First-principles data

Q: What does rev-vdW-DF2 give for In6LuScO2 (Fm-3m) (on the lattice of Y6LuScO2)?
A: The DOS near EF (about ±0.2 eV) is 0.795 states/eV per atom.

Q: What does TM give for Zn4SSe2Te (R3m)?
A: The DOS near EF (about ±0.2 eV) is 0.178 states/eV per atom.

Task: estimate the DFT-HSE06 result for SnAlTi4C2 (P-6m2).
Answer: DOS near EF (about ±0.2 eV) 0.273 states/eV per atom

Task: estimate the WC result for Cu3AsS4 (P-43m).
Answer: DOS near EF (about ±0.2 eV) 0.343 states/eV per atom

Q: What does DFT-PBEsol give for CuZr2Sb3 (P-4m2)?
A: The DOS near EF (about ±0.2 eV) is 0.588 states/eV per atom, the Drude plasma energy ħω_p averaged over directions is 3.508 eV, the intraband plasma frequency ωp (E ∥ ab) is 4.056 eV, the c-axis unscreened plasma energy is 2.002 eV, the ⟨ρλ⟩ (orientational average) is 19.53 10⁻¹⁶ Ω m² and the resistivity–mean free path product in the basal plane is 15.74 10⁻¹⁶ Ω m².

Q: What does r²SCAN-L give for Ni2STe (P-4m2)?
A: The DOS near EF (about ±0.2 eV) is 0.931 states/eV per atom and the average Fermi velocity is 3.175 10⁵ m/s.

Q: What does DFT-PBEsol give for PrNiSi2 (Amm2)?
A: The DOS near EF (about ±0.2 eV) is 2.120 states/eV per atom, the average Fermi velocity is 0.953 10⁵ m/s, the degree of spin polarisation around EF is 73.97 % and the maximum local spin moment is 1.997 Bohr magnetons.

Task: estimate the mBEEF result for AlPdCuZr (F-43m) (on the lattice of ZrIrPdAl).
Answer: DOS near EF (about ±0.2 eV) 0.390 states/eV per atom and average Fermi velocity 4.707 10⁵ m/s

Q: What does LAK give for Ti2Hf2CN3 (Pmm2)?
A: The DOS near EF (about ±0.2 eV) is 0.355 states/eV per atom.

Task: estimate the LAK result for InMgBa4 (P4/mmm) (remark: doubtful).
Answer: DOS near EF (about ±0.2 eV) 0.778 states/eV per atom

Q: What does DFT-r2SCAN give for PbVO2H (P4/mmm) (on the lattice of BaVO2H)?
A: The DOS near EF (about ±0.2 eV) is 0.368 states/eV per atom, the degree of spin polarisation around EF is 96.17 % and the maximum local spin moment is 1.588 Bohr magnetons.

Q: What does DFT-r2SCAN give for CuPdZnGa (F-43m)?
A: The DOS near EF (about ±0.2 eV) is 0.265 states/eV per atom, the average Fermi velocity is 12.20 10⁵ m/s, the Drude plasma energy ħω_p averaged over directions is 8.832 eV and the ⟨ρλ⟩ (orientational average) is 7.754 10⁻¹⁶ Ω m².

Q: What does DFT-r2SCAN give for BaPdSn2 (R-3m)?
A: The DOS near EF (about ±0.2 eV) is 0.354 states/eV per atom, the average Fermi velocity is 6.538 10⁵ m/s, the Drude plasma energy ħω_p averaged over directions is 3.990 eV, the intraband plasma frequency ωp (E ∥ ab) is 4.467 eV, the c-axis unscreened plasma energy is 2.803 eV and the ⟨ρλ⟩ (orientational average) is 22.54 10⁻¹⁶ Ω m².

Task: estimate the HISS+SOC result for W2N (R-3m) (at 8 GPa).
Answer: DOS near EF (about ±0.2 eV) 0.428 states/eV per atom and average Fermi velocity 4.578 10⁵ m/s

Q: What does SG4 give for La3ZnO (Pm-3m) (on the lattice of MgLa3O) (remark: doubtful)?
A: The DOS near EF (about ±0.2 eV) is 0.678 states/eV per atom.

Q: What does r²SCAN+rVV10 give for HfWSe2Te2 (P3m1)?
A: The DOS near EF (about ±0.2 eV) is 0.246 states/eV per atom.

Task: estimate the MS-PBEl result for ZnNb2 (P4/nmm).
Answer: DOS near EF (about ±0.2 eV) 0.906 states/eV per atom

Q: What does DFT-PBEsol give for FeSi2 (P4/mmm) (-2% uniaxial strain along [001])?
A: The DOS near EF (about ±0.2 eV) is 0.392 states/eV per atom, the average Fermi velocity is 2.262 10⁵ m/s, the strain-induced change in total energy is 6.764 meV/atom and the uniaxial tensile stress (negative in compression) is -8.917 GPa.

Q: What does HSE12s give for GaRuMg2 (P6_3/mmc)?
A: The DOS near EF (about ±0.2 eV) is 0.494 states/eV per atom.

Task: estimate the PBEsol+SOC result for Ru2MoZr3 (P4/mmm).
Answer: DOS near EF (about ±0.2 eV) 0.713 states/eV per atom

Q: What does MS2 give for VTi2Si2 (P4/mbm) (+1% uniaxial strain along [110], other dimensions held)?
A: The DOS near EF (about ±0.2 eV) is 0.525 states/eV per atom.

Task: estimate the WC result for ZnPtSr (P-6m2).
Answer: DOS near EF (about ±0.2 eV) 0.381 states/eV per atom

Q: What does LDA (VWN)+SOC give for YCu2P2 (P-3m1)?
A: The DOS near EF (about ±0.2 eV) is 0.472 states/eV per atom.

Task: estimate the LAK result for CuPdHfGe2 (I-4m2).
Answer: DOS near EF (about ±0.2 eV) 0.241 states/eV per atom

Task: estimate the r²SCAN+rVV10 result for ZrRh (Cmcm).
Answer: DOS near EF (about ±0.2 eV) 0.698 states/eV per atom and average Fermi velocity 4.048 10⁵ m/s

Task: estimate the optB88-vdW result for AlPtMoTi (Pmmm).
Answer: DOS near EF (about ±0.2 eV) 0.846 states/eV per atom and average Fermi velocity 3.146 10⁵ m/s

Q: What does DFT-HSE06 give for AlRuTi2 (Immm)?
A: The DOS near EF (about ±0.2 eV) is 0.502 states/eV per atom and the average Fermi velocity is 4.094 10⁵ m/s.

Task: estimate the rMS-RPBEl result for Sc2Te (I4/mmm).
Answer: DOS near EF (about ±0.2 eV) 0.940 states/eV per atom

Q: What does SG4 give for PbTa2 (Cmcm)?
A: The DOS near EF (about ±0.2 eV) is 0.542 states/eV per atom.

Q: What does DFT-r2SCAN give for Ti7GaN2 (Fm-3m)?
A: The DOS near EF (about ±0.2 eV) is 0.999 states/eV per atom.

Task: estimate the WC result for Nb3Mo5 (P4/mmm) (on the lattice of Ta5Nb3).
Answer: DOS near EF (about ±0.2 eV) 0.571 states/eV per atom

Task: estimate the N12 result for CuGaSn (F-43m) (on the lattice of NiGaSn).
Answer: DOS near EF (about ±0.2 eV) 0.324 states/eV per atom and average Fermi velocity 11.69 10⁵ m/s